Simulation summary

| crystal | symmetry | case | method | remark | result |
|---|---|---|---|---|---|
| Y3Ni2MnAl3 | P-62m | under biaxial strain of -1.5% in the (0001) plane | r²SCAN | - | mean density of states in a window of roughly ±0.2 eV centred on EF 0.615 states/eV per atom; spin polarization near EF 15.25 %; largest on-site spin moment 3.189 μ_B |
| CaLaCu2Si4 | Amm2 | - | GGA-PBEsol | - | mean density of states in a window of roughly ±0.2 eV centred on EF 0.324 states/eV per atom |
| cubic SrTaO3 | - | under biaxial strain of +4.5% in the (110) plane | r2SCAN+SOC | - | mean density of states in a window of roughly ±0.2 eV centred on EF 0.245 states/eV per atom; ΔE vs. the undeformed cell 46.66 meV atom⁻¹; direction-averaged in-plane stress σip (positive for tension) 12.26 GPa |
| WCuAl | Imma | - | LDA | - | mean density of states in a window of roughly ±0.2 eV centred on EF 0.343 states/eV per atom |
| Co2PdGeSi2 | P4/mmm | - | GGA-PBEsol | - | mean density of states in a window of roughly ±0.2 eV centred on EF 0.656 states/eV per atom; spin polarization near EF -35.57 %; largest on-site spin moment 0.507 μ_B |
| La2NiCu | Amm2 | sheared by +2.25% between the [100] and [001] axes | r²SCAN | - | mean density of states in a window of roughly ±0.2 eV centred on EF 0.924 states/eV per atom; avg. Fermi velocity vF 3.297 10⁵ m/s; ΔE vs. the undeformed cell 0.476 meV atom⁻¹; shear stress τ 0.294 GPa |
| ordered HfIrCoGa0.5Al0.5 | P-4m2 | - | r²SCAN | - | mean density of states in a window of roughly ±0.2 eV centred on EF 0.248 states/eV per atom; spin polarization near EF 98.87 %; largest on-site spin moment 1.249 μ_B |
| TiNiCuAl | P-3m1 | fixed HfNiCuAl cell | GGA-PBEsol | - | mean density of states in a window of roughly ±0.2 eV centred on EF 0.566 states/eV per atom |
| CoNiV2P4 | P-3m1 | - | TPSS | - | mean density of states in a window of roughly ±0.2 eV centred on EF 0.531 states/eV per atom |
| FePt5 | P4/mmm | - | r2SCAN+SOC | - | mean density of states in a window of roughly ±0.2 eV centred on EF 1.096 states/eV per atom; largest on-site spin moment 3.297 μ_B; max. abs. orbital moment on a single atom 0.052 μ_B |
| V3Cr3Ge2 | R32 | - | GGA-PBEsol | - | mean density of states in a window of roughly ±0.2 eV centred on EF 0.490 states/eV per atom |
| LaYLiAl | P4mm | - | BLYP | - | mean density of states in a window of roughly ±0.2 eV centred on EF 0.701 states/eV per atom; avg. Fermi velocity vF 2.631 10⁵ m/s |
| Ta5In3 | Cmmm | - | HSE06 | - | mean density of states in a window of roughly ±0.2 eV centred on EF 0.422 states/eV per atom |
| ZnBi2O6 | C2 | - | LDA | doubtful: the average over energy may be far from the value at the Fermi level itself, and can even change the other way | mean density of states in a window of roughly ±0.2 eV centred on EF 0.178 states/eV per atom |
| TiNb2 | Cmcm | under biaxial strain of -1% in the (100) plane | r2SCAN+SOC | - | mean density of states in a window of roughly ±0.2 eV centred on EF 1.370 states/eV per atom |
| Fe7Pd | I4/mmm | - | WC | - | mean density of states in a window of roughly ±0.2 eV centred on EF 0.654 states/eV per atom; spin polarization near EF -53.99 %; largest on-site spin moment 2.732 μ_B |
| Mn2Rh3Sb | P-3m1 | +3% biaxial strain in the (0001) plane | LDA | - | mean density of states in a window of roughly ±0.2 eV centred on EF 0.641 states/eV per atom; spin polarization near EF -8.54 %; largest on-site spin moment 3.907 μ_B |
| infinite-layer SrCuO2 | - | +1.5% [001] uniaxial strain | HISS | - | mean density of states in a window of roughly ±0.2 eV centred on EF 0.134 states/eV per atom; ΔE vs. the undeformed cell 1.650 meV atom⁻¹; uniaxial stress (tension positive) 2.646 GPa |
| ZrSi2 | Cmcm | at 15 GPa | r²SCAN | - | mean density of states in a window of roughly ±0.2 eV centred on EF 0.172 states/eV per atom |
| S | I4/mmm | at 2 GPa | rVV10 | - | mean density of states in a window of roughly ±0.2 eV centred on EF 0.341 states/eV per atom; avg. Fermi velocity vF 8.432 10⁵ m/s |
| Sc2CrCo3 | R-3m | - | AM05 | - | mean density of states in a window of roughly ±0.2 eV centred on EF 0.828 states/eV per atom |
| MoPdPt | Cmmm | - | GGA-PBEsol | - | mean density of states in a window of roughly ±0.2 eV centred on EF 0.786 states/eV per atom; GH 118.2 GPa; VRH Young's modulus 307.8 GPa; Poisson's ratio (Voigt–Reuss–Hill average) 0.302; polycrystalline P-wave velocity 5.289 km/s; polycrystalline transverse sound velocity 2.819 km/s |
| Ni3Al5 | C2/m | -3% biaxial strain in the (001) plane | r²SCAN | - | mean density of states in a window of roughly ±0.2 eV centred on EF 0.309 states/eV per atom; ΔE vs. the undeformed cell 14.44 meV atom⁻¹; direction-averaged in-plane stress σip (positive for tension) -5.727 GPa |
| V2Cr2Al5 | Immm | -1% biaxial strain in the (001) plane | rVV10 | - | mean density of states in a window of roughly ±0.2 eV centred on EF 0.811 states/eV per atom; spin polarization near EF 4.11 %; largest on-site spin moment 1.036 μ_B; ΔE vs. the undeformed cell 2.428 meV atom⁻¹; direction-averaged in-plane stress σip (positive for tension) -2.840 GPa |
| A15 Mo3Al | Pm-3n | under biaxial strain of +2.25% in the (111) plane | HSE06 | doubtful: the average over energy may be far from the value at the Fermi level itself, and can even change the other way | mean density of states in a window of roughly ±0.2 eV centred on EF 0.377 states/eV per atom |
| AmOI | - | 2D sheet | WC | doubtful | mean density of states in a window of roughly ±0.2 eV centred on EF 1.743 states/eV per atom; spin polarization near EF 100 % |
| Co2Ga2Se5 | P-3m1 | - | r2SCAN+rVV10 | - | mean density of states in a window of roughly ±0.2 eV centred on EF 0.174 states/eV per atom; spin polarization near EF 96.76 %; GH 25.29 GPa; VRH Young's modulus 64.21 GPa; single-crystal elastic constant C11 119.8 GPa; single-crystal elastic constant C12 38.56 GPa |
| InSn3 | I-42d | - | rVV10 | doubtful: the k-mesh, or the interpolation on it, may be too coarse | mean density of states in a window of roughly ±0.2 eV centred on EF 0.508 states/eV per atom |
| Co2NiSn | P4/mmm | fixed Co2NiGa cell | HSEsol | - | mean density of states in a window of roughly ±0.2 eV centred on EF 0.341 states/eV per atom; spin polarization near EF -13.58 %; largest on-site spin moment 1.810 μ_B |
| V5Se2 | I4/mmm | sheared by +4.5% between the [100] and [001] axes | r2SCAN+D3(BJ) | - | mean density of states in a window of roughly ±0.2 eV centred on EF 0.803 states/eV per atom; ΔE vs. the undeformed cell 0.307 meV atom⁻¹; shear stress τ 0.492 GPa |
| Hf3Ti3GeSi2 | P-62m | - | r²SCAN | - | mean density of states in a window of roughly ±0.2 eV centred on EF 0.493 states/eV per atom; GH 94.77 GPa; VRH Young's modulus 234.6 GPa; single-crystal elastic constant C11 279.7 GPa; single-crystal elastic constant C12 77.63 GPa; single-crystal elastic constant C13 107.0 GPa |
| ZrCu2Pb | P6_3/mmc | fixed ZrCu2Sn cell | GGA-PBEsol | - | mean density of states in a window of roughly ±0.2 eV centred on EF 0.283 states/eV per atom |